Computed values

K2RbBr3 (P-3m1)
functional: r²SCAN+rVV10
volume: 37 Å³/atom

Y3Mg3PdPt2 (P-62m)
functional: r2SCAN
volume: 21 Å³/atom